Calculated properties

Hf6FeIn2 (P-62m, #189), Ag_In defect, 1 out of 6 / PET-OMat-S (machine-learned potential) / substitution energy: 0.72 eV
LiThNSe (R-3m, #166), Na_Li defect, 1 out of 8 / MN15 / calculated widest gap near the Fermi level: 4.104 eV / calculated gap between filled and empty levels: 4.104 eV
ordered Sn0.25Ge0.75 (I-42d, #122), H_i^0 defect, in the germanium-rich limit, using a cell of 32 atoms / DFT (r2SCAN) / defect formation energy: 1.51 eV
(100) BaAg2Ge2 surface (I4/mmm, #139), slab thickness = 4.6 Å / DFT-PBEsol / work function: 3.47 eV